First-principles data

Within r²SCAN+D3(BJ), H4MnS2Cl2 in C2/m, monoclinic is found to have a mass per unit volume of 2.184 g/cm3, a nearest-neighbor distance averaged over all atoms of 1.709 angstrom, a unit cell dimension a of 7.516 angstrom, a lattice parameter b of 10.79 angstrom, a c-axis lattice parameter of 3.641 angstrom and a ∠(a, c) of the conventional cell of 92.44 degrees.